Calculated properties

| Formula | Space group | Case | Functional | Remark | Result |
|---|---|---|---|---|---|
| α-Al2O3 | R-3c | complex formed by Al-site Hf and a missing Al atom, energetically preferred configuration in each charge state | DD-r2SCAN | not checked against measurements | (2-/-) double acceptor level above the valence band 2.70 eV; pressure coefficient of the (-1/-2) transition level relative to the valence band maximum 4 meV/GPa; pressure coefficient of the depth of the (-1/-2) charge transition level below the conduction band edge 46 meV/GPa |
| ordered AlSb0.75As0.25 | P-43m | As-site F, chemically ordered alloy | hybrid DFT (HSE06) | a charge may not be stable; spin-orbit coupling matters here, and is left out | (2-/0) transition level above the valence band 1.20 eV; (2-/0) transition level below the conduction band 0.22 eV |
| monoclinic HfO2 | P2_1/c | complex formed by Hf-site Ti and N at an interstitial site, M_tot = 1 μ_B at q = -2, M_tot = 0 μ_B at q = -3, metastable state at q = -2 | DFT (r2SCAN) | one charge is never the lowest (negative U); the same atoms are lower as another defect; this method missed its lab check | (3-/2-) triple acceptor level above the valence band 2.17 eV; (3-/2-) triple acceptor level below the conduction band 2.42 eV |
| ordered AlSb0.125As0.875 | F-43m | Cr at an interstitial site, chemically ordered alloy | r2SCAN with HSE06 band edges | a lower state may be missing; less sure for a partly filled d or f shell; a charge may not be stable | (+/2+) double donor level above the valence band 0.07 eV; (+/2+) double donor level below the conduction band 1.58 eV |